DFT results

TiO₂ (anatase, (101) surface, no adsorbates), ordered monolayer of the carboxylic acid C7HF5O2 (R-COOH → RCOO* + H*, R = pentafluorophenyl, H* on a surface anion), 2.07 × 10¹⁴ molecules/cm², 2 per cell / rev-vdW-DF2 (remark: this kind of calculation missed its lab check) / film thickness from the topmost atom of the uncoated substrate to the topmost atom of the monolayer, ignoring hydrogen 5.2 angstrom
surface reaction SiH₂I₂* → SiHI₂* + H* over PtSi(011), Si-terminated, axes b < a < c, with a preadsorbed Pt density of 17.7 per nm², 1.58 nm² surface supercell / harmonic transition-state theory on RPBE//rev-vdW-DF2 (remark: the saddle is mainly another motion than the bond's breaking) / log10 of the probability of reaction per surface impingement from the gas at 300 °C -4.7
trinickel silicide (Pm3̄m), interstitial argon diffusion, resting configuration: Ar substitutes for Si and expels it, in Ar gas at 1 bar, ideal dilute solution without compound formation / PBEsol + harmonic transition-state theory on rescaled r²SCAN geometries and vibrations (remark: not checked against measurements; the lowest interstitial has a host atom off its site, which may take a high barrier to reach; in the undisturbed crystal it would dissolve less, bind to vacancies more strongly and perhaps move faster; the small cell strains the interstitial, raising its energy; the small cell strains the saddle, raising its energy; reaching this path from the most stable site may cost more) / log10 permeability in atoms/(m·s) at 100 °C -147.2 / log10 permeability in atoms/(m·s) at 400 °C -74.7 / log10 permeability in atoms/(m·s) at 800 °C -41.1
5-atom niobium cluster on the bare (0001) face of β-Si₃N₄, lowest-lying isomer found, unreacted with the support / r²SCAN+rVV10 (remark: this method missed its lab check; an atom lies within the surface; rests on an intact structure that is metastable against reacting with the surface; the surface is metastable, as it has a lower form; the flat form isn't level) / ΔE for detaching one adatom to infinite separation on the surface -0.78 eV
amorphous InGaZnO_x (In/Ga/Zn molar ratio 4/1/1), O atom (bonded to 2 In, 1 Ga and 1 Zn; 2.90 Å from the defect) at interstitial H (charge +1; as a hydroxyl; nearest metals In at 2.5 Å, In at 2.6 Å, In at 2.6 Å, In at 2.7 Å and Ga at 2.8 Å) / HSE06 on r²SCAN geometries (remark: such values missed their lab check; a learned potential made the glass) / ¹⁷O NMR quadrupolar coupling parameter C_Q -2.07 MHz
hydroxyl-terminated α-Al₂O₃(0001), 15.3 bridging OH per nm², reaction O-H* + Sb(NMe2)3 → O-Sb(NMe2)2* + HNMe2 (first ligand exchange), surface cell area 1.37 nm² / ωB97M-V//r²SCAN+rVV10 (remark: not checked against measurements) / E_ads before reaction (negative = bound) -0.95 eV / energy of the separated products relative to the separated reactants -1.01 eV / best-site reaction energy including product desorption, from separated reactants to separated products (best of the sites found) -1.15 eV / energy of the adsorbed products relative to the separated reactants, before desorption -0.53 eV
one Sn adatom on the H-saturated 4H-SiC(0001) surface, a single H on each topmost Si atom / rev-vdW-DF2 (remark: the same calculation in r2SCAN+rVV10 missed its lab check on metal adatoms) / adsorption energy relative to the free atom (negative = bound) -0.492 eV
carbon on the oxygen site with added hydrogen near the interface of a-HfO₂ on a-InGaZnO₄, 3.7 Å into the a-InGaZnO₄ from interface 2 / HISS (remark: one site in one model; includes a wider rearrangement of the stack; an unsure charge correction; not checked against measurements) / Eb(H) at constant q = +4 (vs. free H atom, Eb > 0 means bound) -0.86 eV
bare tetragonal SrTiO3(001), TiO2-ended, ordered monolayer of the carboxylic acid C7H6O2 (R-COOH → RCOO* + H*, R = phenyl, H* on a surface anion), 4.95 × 10¹⁴ molecules/cm², 3 per cell / rev-vdW-DF2 (remark: this kind of calculation missed its lab check) / film thickness from the topmost atom of the uncoated substrate to the topmost atom of the monolayer, ignoring hydrogen 6.8 angstrom
a-InGaO (In:Ga = 1:5), O atom (neighbours Ga at 1.82 Å (which has 5 O), Ga at 1.85 Å (5 O)), sample 5, generated by quenching, no defect introduced, smeared by 1 eV, energy axis anchored to the peak position measured for ZnO / LAK with a full core hole on r²SCAN geometries (remark: not checked against measurements; a learned potential made the glass) / O K-edge absorption cross section at the 1st of 3 peaks 1.22 Mb / O K-edge absorption cross section at the 2nd of 3 peaks 0.65 Mb / O K-edge XANES intensity at the top of peak 3 of 3 (as a cross section) 0.48 Mb
hydroxylated α-cristobalite SiO₂(101) with 4.9 single silanols per nm², reaction O-Sb(NMe2)2* + H → O-Sb(NMe2)(NMeCH2)* + H2 (hydrogen abstraction by a radical; following O-H* + Sb(NMe2)3 → O-Sb(NMe2)2* + HNMe2; the grafted Sb is bonded to one O of the surface), surface cell area 1.63 nm² / rev-vdW-DF2//r²SCAN+rVV10 (remark: not checked against measurements) / E_ads before reaction (negative = bound) -0.13 eV / energy of the separated products relative to the separated reactants -0.79 eV / energy of the adsorbed products relative to the separated reactants, before desorption -0.85 eV / desorption energy of the volatile product 0.05 eV
reaction Ni(EtCp)2* → Ni(cyclo[C(CHCH3)CHCHCHCH])(EtCp)* + H* on Al/Ni-terminated NiAl(110) precovered with 1.8 CH3CH(CH2)CH3 per nm², 1.64 nm² surface supercell / rev-vdW-DF2 (remark: this method missed its lab check on clean surfaces' barriers; it binds differently on the clean surface) / TS energy shift, covered minus clean surface, gas-referenced -0.22 eV